Computed values

NiF3 [C2, No. 5] by r2SCAN+U → onset of opposite-spin states below the top of the valence band 0.57 eV, fully spin-polarised energy range at the bottom of the conduction band 2.08 eV